DFT results

According to DFT (r2SCAN), an O atom (bonded to 2 In, 1 Ga and 1 Zn; 2.84 Å from the defect) at an O vacancy holding one H (charge +1; as H on metal; the missing O was bonded to 2 In, 1 Ga and 1 Zn; nearest metals Zn at 2.1 Å, Ga at 2.2 Å, In at 2.6 Å, In at 2.7 Å and Ga at 3.3 Å) in low-density a-InGaZnO4 model with ρ = 4.75 g·cm⁻³ (remark: not checked against measurements; a learned potential made the glass; without the cell's charged background, about 0.2 eV higher per unit of positive charge; with the core hole its sign may differ) has an initial-state oxygen 1s core-electron binding energy minus its mean value in the film without defects of 0.09 eV and an O 1s binding energy shift in the initial-state approximation, relative to the same atom without the defect of 0.12 eV.
At the DFT (r2SCAN) level, an O atom (bonded to 2 In and 2 Zn; 3.35 Å from the defect) at interstitial H (charge -1; as a hydroxyl; nearest metals In at 2.6 Å, Zn at 2.6 Å, In at 2.6 Å, Zn at 2.7 Å and In at 2.9 Å) in amorphous In-Zn-O with In:Zn = 1:1 (remark: not checked against measurements; a learned potential made the glass; it may ionize in a larger cell; metals trap two of the electrons, and in HSE06 such forms are almost never as stable as charge +1; without the cell's charged background, about 0.2 eV higher per unit of positive charge; with the core hole its sign may differ) shows an initial-state oxygen 1s core-electron binding energy minus its mean value in the film without defects of 0.13 eV and an O 1s binding energy shift in the initial-state approximation, relative to the same atom without the defect of 0.14 eV.
According to DFT (r2SCAN), an O atom (bonded to 1 In and 2 Ga; 3.96 Å from the defect) at interstitial H (charge -1; as H on metal; nearest metals Ga at 1.5 Å, In at 2.3 Å, In at 2.9 Å, In at 3.1 Å and In at 3.3 Å) in amorphous indium gallium zinc oxide with an atomic ratio of In:Ga:Zn = 2:1:1 (remark: not checked against measurements; a learned potential made the glass; usually not the lowest form at this charge; includes a lasting rearrangement of the glass; without the cell's charged background, about 0.2 eV higher per unit of positive charge; with the core hole its sign may differ) has an initial-state oxygen 1s core-electron binding energy minus its mean value in the film without defects of -0.02 eV and an O 1s binding energy shift in the initial-state approximation, relative to the same atom without the defect of -0.02 eV.
At the DFT (r2SCAN) level, an O atom (bonded to 2 In and 1 Ga; 3.31 Å from the defect) at an O vacancy holding one H (charge +1; as H on metal; the missing O was bonded to 2 In and 2 Ga; nearest metals Ga at 1.8 Å, Ga at 2.1 Å, In at 2.5 Å, In at 2.5 Å and Zn at 3.2 Å) in amorphous indium gallium zinc oxide with an atomic ratio of In:Ga:Zn = 4:2:3 (remark: not checked against measurements; a learned potential made the glass; without the cell's charged background, about 0.2 eV higher per unit of positive charge; with the core hole its sign may differ) shows an initial-state oxygen 1s core-electron binding energy minus its mean value in the film without defects of -0.16 eV and an O 1s binding energy shift in the initial-state approximation, relative to the same atom without the defect of 0.28 eV.
According to DFT (r2SCAN), an O atom (bonded to 1 In, 1 Ga and 2 Zn; 2.70 Å from the defect) at interstitial H (charge -1; as H on metal; nearest metals Zn at 1.7 Å, In at 1.9 Å, In at 2.8 Å, Zn at 3.0 Å and Zn at 3.2 Å) in amorphous indium gallium zinc oxide with an atomic ratio of In:Ga:Zn = 3:1:2 (remark: not checked against measurements; a learned potential made the glass; usually not the lowest form at this charge; includes a lasting rearrangement of the glass; without the cell's charged background, about 0.2 eV higher per unit of positive charge; with the core hole its sign may differ) has an initial-state oxygen 1s core-electron binding energy minus its mean value in the film without defects of 0.38 eV and an O 1s binding energy shift in the initial-state approximation, relative to the same atom without the defect of 0.07 eV.
According to DFT (r2SCAN), an O atom (bonded to 1 Ga and 2 Zn; 3.02 Å from the defect) at interstitial H (charge +1; as a hydroxyl; nearest metals Zn at 2.3 Å, Ga at 2.4 Å, Zn at 2.6 Å, Zn at 2.8 Å and Ga at 3.1 Å) in amorphous Ga-Zn-O with Ga:Zn = 2:1 (remark: not checked against measurements; a learned potential made the glass; without the cell's charged background, about 0.2 eV higher per unit of positive charge; with the core hole its sign may differ) has an initial-state oxygen 1s core-electron binding energy minus its mean value in the film without defects of -0.09 eV and an O 1s binding energy shift in the initial-state approximation, relative to the same atom without the defect of 0.09 eV.
At the DFT (r2SCAN) level, an O atom (bonded to 3 Ga; 3.10 Å from the defect) at interstitial H (charge +1; as a hydroxyl; nearest metals Ga at 2.3 Å, Ga at 2.4 Å, Zn at 2.4 Å, Ga at 2.7 Å and Ga at 2.8 Å) in amorphous Ga-Zn-O with Ga:Zn = 5:1 (remark: not checked against measurements; a learned potential made the glass; without the cell's charged background, about 0.2 eV higher per unit of positive charge; with the core hole its sign may differ) shows an initial-state oxygen 1s core-electron binding energy minus its mean value in the film without defects of 0.64 eV and an O 1s binding energy shift in the initial-state approximation, relative to the same atom without the defect of -0.09 eV.
At the DFT (r2SCAN) level, an O atom (bonded to 4 In; 2.65 Å from the defect) at interstitial H (charge -1; as H on metal; nearest metals In at 1.9 Å, In at 2.2 Å, In at 2.6 Å, In at 3.2 Å and In at 3.3 Å) in amorphous indium gallium zinc oxide with an atomic ratio of In:Ga:Zn = 10:1:1 (remark: not checked against measurements; a learned potential made the glass; usually not the lowest form at this charge; without the cell's charged background, about 0.2 eV higher per unit of positive charge; with the core hole its sign may differ) shows an initial-state oxygen 1s core-electron binding energy minus its mean value in the film without defects of -0.08 eV and an O 1s binding energy shift in the initial-state approximation, relative to the same atom without the defect of -0.17 eV.
According to DFT (r2SCAN), an O atom (bonded to 2 In, 1 Ga and 1 Zn; 3.74 Å from the defect) at interstitial H (charge +1; as a hydroxyl; nearest metals In at 2.6 Å, Zn at 2.6 Å, In at 2.7 Å, In at 2.8 Å and Ga at 3.2 Å) in amorphous indium gallium zinc oxide with an atomic ratio of In:Ga:Zn = 4:1:1 (remark: not checked against measurements; a learned potential made the glass; without the cell's charged background, about 0.2 eV higher per unit of positive charge; with the core hole its sign may differ) has an initial-state oxygen 1s core-electron binding energy minus its mean value in the film without defects of 0.24 eV and an O 1s binding energy shift in the initial-state approximation, relative to the same atom without the defect of 0.11 eV.
According to DFT (r2SCAN), an O atom (bonded to 2 Ga and 2 Zn; 2.99 Å from the defect) at interstitial H (charge -1; as a hydroxyl; nearest metals Ga at 2.5 Å, Ga at 2.6 Å, Ga at 2.9 Å, Ga at 3.0 Å and Zn at 3.2 Å) in amorphous In-Ga-Zn oxide (In:Ga:Zn = 1:2:1) (remark: not checked against measurements; a learned potential made the glass; metals trap two of the electrons, and in HSE06 such forms are almost never as stable as charge +1; without the cell's charged background, about 0.2 eV higher per unit of positive charge; with the core hole its sign may differ) has an initial-state oxygen 1s core-electron binding energy minus its mean value in the film without defects of -0.01 eV and an O 1s binding energy shift in the initial-state approximation, relative to the same atom without the defect of -0.02 eV.
At the DFT (r2SCAN) level, an O atom (bonded to 1 In, 1 Ga and 1 Zn; 3.00 Å from the defect) at an O vacancy (charge 0; the missing O was bonded to 2 In and 1 Ga; nearest metals Ga at 1.6 Å, In at 1.7 Å, In at 2.2 Å, Zn at 2.7 Å and Ga at 2.7 Å) in amorphous indium gallium zinc oxide with an atomic ratio of In:Ga:Zn = 1:3:2 (remark: not checked against measurements; a learned potential made the glass; with the core hole its sign may differ) shows an initial-state oxygen 1s core-electron binding energy minus its mean value in the film without defects of -0.30 eV and an O 1s binding energy shift in the initial-state approximation, relative to the same atom without the defect of -0.23 eV.
At the DFT (r2SCAN) level, an O atom (bonded to 3 In; to 4 In without the defect; 3.11 Å from the defect) at an O vacancy holding one H (charge -1; as H on metal; the missing O was bonded to 3 In and 1 Ga; nearest metals In at 2.1 Å, Ga at 2.2 Å, In at 2.5 Å, In at 2.7 Å and In at 3.7 Å) in amorphous In-Ga oxide (In:Ga = 3:1) (remark: not checked against measurements; a learned potential made the glass; it may ionize in a larger cell; metals trap two of the electrons, and in HSE06 such forms are almost never as stable as charge +1; without the cell's charged background, about 0.2 eV higher per unit of positive charge; with the core hole its sign may differ) shows an initial-state oxygen 1s core-electron binding energy minus its mean value in the film without defects of -0.27 eV and an O 1s binding energy shift in the initial-state approximation, relative to the same atom without the defect of -0.33 eV.
According to DFT (r2SCAN), an O atom (bonded to 2 In and 2 Zn; 2.60 Å from the defect) at an O vacancy holding two H (charge 0; as two H on metals; the missing O was bonded to 4 In; nearest metals In at 2.3 Å, In at 2.6 Å, In at 2.6 Å, In at 2.8 Å and Zn at 3.0 Å) in amorphous In-Zn-O with In:Zn = 1:2 (remark: not checked against measurements; a learned potential made the glass; with the core hole its sign may differ) has an initial-state oxygen 1s core-electron binding energy minus its mean value in the film without defects of 0.43 eV and an O 1s binding energy shift in the initial-state approximation, relative to the same atom without the defect of -0.33 eV.
At the DFT (r2SCAN) level, an O atom (bonded to 2 In and 2 Zn; to 1 In and 2 Zn without the defect; 3.06 Å from the defect) at interstitial H (charge -1; as a hydroxyl; nearest metals Zn at 2.3 Å, Zn at 2.5 Å, In at 2.7 Å, In at 2.9 Å and In at 2.9 Å) in amorphous In-Zn oxide (In:Zn = 2:1) (remark: not checked against measurements; a learned potential made the glass; it may ionize in a larger cell; metals trap two of the electrons, and in HSE06 such forms are almost never as stable as charge +1; includes a lasting rearrangement of the glass; without the cell's charged background, about 0.2 eV higher per unit of positive charge; with the core hole its sign may differ) shows an initial-state oxygen 1s core-electron binding energy minus its mean value in the film without defects of -0.01 eV and an O 1s binding energy shift in the initial-state approximation, relative to the same atom without the defect of 0.20 eV.